Relaxed structures from a DFT study of O on As's site next to a vacancy of Al in AlAs (F-43m)

They can include metastable forms, forms that only their symmetry keeps from distorting, and reference structures, such as a clean host or a free molecule. Many lattices were held, and may come from another functional. Learned potentials proposed many of the starting structures, and made any amorphous part.

A supercell with the defect (107 Al, 107 As and 1 O atoms, charge -2), relaxed in r2SCAN:
215
Lattice="0 0 17.0359 0 17.0361 0 -17.0361 0 0" pbc="T T T"
Al -2.852 14.186 0.013
Al -5.689 17.023 0.013
As -15.732 1.438 1.277
As -1.403 4.145 1.278
As -9.943 1.42 1.413
As -4.226 1.396 1.387
As -12.79 4.247 1.408
As -7.08 4.25 1.403
As -15.627 7.088 1.41
As -9.935 7.094 1.413
As -4.238 7.076 1.398
As -12.781 9.941 1.414
As -7.095 9.931 1.416
As -1.419 9.933 1.414
As -15.626 12.796 1.403
As -9.945 12.781 1.416
As -4.266 12.767 1.427
As -12.801 15.64 1.396
As -7.109 15.609 1.427
As -1.443 15.649 1.387
Al -14.283 0.03 2.746
Al -2.81 5.593 2.747
Al -8.525 0.006 2.835
Al -11.372 2.846 2.824
Al -5.648 2.833 2.809
Al -0.002 2.837 2.802
Al -14.196 5.679 2.82
Al -8.507 5.671 2.825
Al -17.03 8.505 2.825
Al -11.357 8.518 2.831
Al -5.662 8.497 2.823
Al -14.204 11.368 2.825
Al -8.52 11.355 2.834
Al -2.834 11.35 2.836
Al -11.379 14.214 2.822
Al -5.682 14.193 2.843
Al -0.007 14.227 2.809
Al -2.852 17.023 2.85
As -12.82 1.415 4.211
As -7.084 1.42 4.244
As -4.243 4.25 4.241
As -15.62 4.256 4.244
As -1.425 7.055 4.211
As -1.42 12.791 4.245
As -15.626 15.633 4.24
As -1.419 1.42 4.252
As -9.934 4.255 4.251
As -12.777 7.099 4.254
As -7.093 7.094 4.254
As -15.62 9.941 4.251
As -9.938 9.938 4.257
As -4.256 9.93 4.256
As -12.781 12.783 4.253
As -7.101 12.774 4.262
As -9.945 15.62 4.255
As -4.266 15.609 4.269
Al -11.381 0.011 5.659
Al -5.675 0.005 5.685
Al -0.002 0.009 5.68
Al -14.204 2.838 5.67
Al -8.509 2.84 5.67
Al -2.83 2.837 5.681
Al -11.356 5.676 5.673
Al -5.664 5.671 5.669
Al -0.001 5.671 5.67
Al -14.199 8.518 5.674
Al -8.514 8.516 5.675
Al -2.828 8.494 5.66
Al -11.36 11.361 5.675
Al -5.673 11.355 5.681
Al 0 11.365 5.671
Al -14.204 14.211 5.668
Al -8.521 14.203 5.681
Al -2.834 14.2 5.686
As -15.617 1.423 7.1
As -9.933 1.419 7.093
As -4.253 1.42 7.103
As -12.777 4.259 7.093
As -7.09 4.255 7.095
As -1.416 4.258 7.101
As -15.617 7.098 7.093
As -9.935 7.098 7.096
As -4.252 7.093 7.097
As -12.777 9.94 7.096
As -7.096 9.937 7.099
As -1.42 9.942 7.094
As -15.62 12.785 7.095
As -9.938 12.779 7.098
As -4.256 12.78 7.106
As -12.781 15.622 7.095
As -7.095 15.62 7.105
As -1.419 15.622 7.103
Al -14.199 0.006 8.534
Al -8.499 0.011 8.541
Al -2.809 0.03 8.545
Al -17.031 2.843 8.546
Al -11.361 2.836 8.522
Al -5.662 2.846 8.533
Al -14.209 5.666 8.53
Al -8.512 5.676 8.518
Al -2.832 5.675 8.536
Al -11.359 8.516 8.52
Al -5.67 8.517 8.519
Al -0.003 8.513 8.523
Al -14.199 11.362 8.518
Al -8.514 11.36 8.52
Al -2.828 11.376 8.542
Al -17.03 14.211 8.531
Al -11.358 14.205 8.518
Al -5.663 14.212 8.538
As -12.783 1.433 9.943
As -9.932 4.259 9.937
As -12.776 7.099 9.937
As -7.093 7.098 9.938
As -1.405 7.091 9.945
As -15.617 9.943 9.938
As -9.935 9.94 9.938
As -4.252 9.939 9.943
As -12.777 12.782 9.937
As -7.093 12.782 9.942
As -15.627 15.627 9.948
As -9.935 15.623 9.942
As -7.051 1.415 9.98
As -1.407 1.432 9.971
As -4.245 4.245 9.952
As -15.613 4.262 9.953
As -1.425 12.825 9.981
As -4.238 15.638 9.96
Al -11.374 0.006 11.36
Al -5.586 0.028 11.443
Al -16.939 0.095 11.434
Al -14.265 2.78 11.426
Al -8.509 2.838 11.364
Al -2.739 2.934 11.438
Al -0.057 5.608 11.428
Al -11.369 5.666 11.37
Al -5.658 5.678 11.358
Al -14.209 8.505 11.37
Al -8.512 8.518 11.36
Al -2.832 8.5 11.361
Al -11.356 11.363 11.36
Al -5.664 11.367 11.365
Al -0.001 11.366 11.365
Al -14.196 14.216 11.357
Al -8.508 14.211 11.364
Al -2.811 14.289 11.443
As -9.94 1.423 12.777
As -12.793 4.262 12.774
As -7.084 4.255 12.78
As -15.613 7.083 12.774
As -9.932 7.099 12.777
As -4.245 7.084 12.791
As -12.777 9.943 12.777
As -7.09 9.941 12.781
As -1.416 9.935 12.778
As -15.62 12.792 12.78
As -9.934 12.785 12.781
As -4.243 12.795 12.786
As -12.79 15.628 12.788
As -7.081 15.633 12.786
As -4.118 1.436 12.892
As -15.747 1.572 12.901
As -1.263 4.129 12.907
As -1.403 15.758 12.891
Al -14.277 0.099 14.098
Al -2.739 5.597 14.102
Al -8.52 0.009 14.199
Al -11.385 2.844 14.192
Al -5.641 2.837 14.199
Al -8.509 5.672 14.198
Al -17.031 8.49 14.193
Al -11.361 8.514 14.2
Al -5.662 8.503 14.19
Al -14.204 11.366 14.198
Al -8.509 11.366 14.196
Al -2.83 11.355 14.199
Al -11.372 14.212 14.19
Al -5.648 14.227 14.203
Al -0.002 14.234 14.199
Al -14.265 5.61 14.256
Al -2.661 0.178 14.524
As -15.747 4.135 15.464
As -12.813 1.434 15.602
As -7.092 1.42 15.616
As -4.118 4.144 15.6
As -9.94 4.259 15.613
As -12.783 7.093 15.603
As -7.051 7.056 15.621
As -1.407 7.065 15.604
As -15.617 9.936 15.613
As -9.933 9.943 15.617
As -4.253 9.933 15.616
As -12.82 12.825 15.621
As -7.084 12.792 15.616
As -1.419 12.784 15.616
As -9.943 15.623 15.615
As -4.227 15.649 15.639
As -15.732 15.759 15.598
O -1.775 1.062 15.973
Al -0.327 0.178 16.858
Al -2.66 2.511 16.857
Al -14.277 2.937 16.937
Al -16.939 5.602 16.941
Al -11.386 0.032 17.004
Al -8.52 2.837 17.027
Al -5.586 5.593 17.007
Al -11.374 5.676 17.03
Al -14.199 8.502 17.03
Al -8.499 8.495 17.025
Al -2.809 8.491 17.006
Al -11.381 11.377 17.025
Al -5.675 11.35 17.03
Al -0.002 11.356 17.027
Al -8.525 14.201 17.03
Al -14.282 14.29 17.006
